Computed values

crystal; case; functional; result
the second transition state in the aqueous cleavage of the Ge-O bond of Ge(OH)3-OGe(OH)3 (a cluster model of GeO2) by acid hydrolysis with H3O⁺; "2 further explicit waters, etchant at 1 mol/L, associative path; at this point: H transfer"; ωB97M-V/SMD//B3LYP-D4; "WBI of the Ge–O bond to the leaving group 0.50; IAO charge on the central Ge atom 1.75 e; intrinsic atomic orbital (IAO) charge of the departing oxygen -0.84 e"
second intermediate in the aqueous cleavage of the Ge-O bond of Ge(OH)3-OSiH3 (a cluster model of SiGe's oxide) by acid hydrolysis with H3O⁺; "1 further explicit water, etchant at 1 mol/L, associative path; at this point: adduct"; ωB97M-V/SMD//B3LYP-D4; "WBI of the Ge–O bond to the leaving group 0.45; IAO charge on the central Ge atom 1.76 e; intrinsic atomic orbital (IAO) charge of the departing oxygen -0.82 e"
TS2 for aqueous cleavage of the Ge-O bond of Ge(OGeH3)2(OH)-OGeH3 (GeO2 cluster model) by H2O2 with its O-O bond intact; "3 further explicit waters, etchant at 1 mol/L, associative path; at this point: H transfer"; ωB97M-V/SMD//B3LYP-D4; "WBI of the Ge–O bond to the leaving group 0.59; IAO charge on the central Ge atom 1.69 e; intrinsic atomic orbital (IAO) charge of the departing oxygen -0.83 e"
fourth transition state in the aqueous cleavage of the Ge-O bond of Ge(OH)3-OSiH3 (a cluster model of SiGe's oxide) by water; "6 further explicit waters, in pure water, associative path; at this point: Ge-O breaks"; ωB97M-V/SMD//B3LYP-D4; "WBI of the Ge–O bond to the leaving group 0.19; IAO charge on the central Ge atom 1.74 e; intrinsic atomic orbital (IAO) charge of the departing oxygen -0.87 e"
first transition state in the aqueous cleavage of the Ge-O bond of Ge(OH)F2-OSiH3 (a cluster model of SiGe's oxide) by OH⁻; "3 further explicit waters, etchant at 1 mol/L, associative path; at this point: Ge-O forms"; ωB97M-V/SMD//B3LYP-D4; "WBI of the Ge–O bond to the leaving group 0.72; IAO charge on the central Ge atom 1.79 e; intrinsic atomic orbital (IAO) charge of the departing oxygen -0.98 e; Wiberg index for the partially formed Ge-O bond 0.12"
Ge(OH)3-OGe(OH)3 + H3O⁺ (aq), TS3 of acid hydrolysis of Ge-O, GeO2 cluster model; "1 further explicit water, etchant at 1 mol/L, associative path; at this point: Ge-O breaks and H transfer"; ωB97M-V/SMD//B3LYP-D4; "WBI of the Ge–O bond to the leaving group 0.08; IAO charge on the central Ge atom 1.80 e; intrinsic atomic orbital (IAO) charge of the departing oxygen -0.84 e"
the first intermediate in the aqueous cleavage of the Ge-O bond of Ge(OH)3-OSiH3 (a cluster model of SiGe's oxide) by oxalic acid; "3 further explicit waters, etchant at 1 mol/L, associative path; at this point: adduct"; ωB97M-V/SMD//B3LYP-D4; "WBI of the Ge–O bond to the leaving group 0.65; IAO charge on the central Ge atom 1.75 e; intrinsic atomic orbital (IAO) charge of the departing oxygen -1.00 e"
third transition state in the aqueous cleavage of the Ge-O bond of Ge(OH)3-OSiH3 (a cluster model of SiGe's oxide) by acid hydrolysis with H3O⁺; "4 further explicit waters, etchant at 1 mol/L, associative path; at this point: H transfer"; ωB97M-V/SMD//B3LYP-D4; "WBI of the Ge–O bond to the leaving group 0.36; IAO charge on the central Ge atom 1.75 e; intrinsic atomic orbital (IAO) charge of the departing oxygen -0.84 e"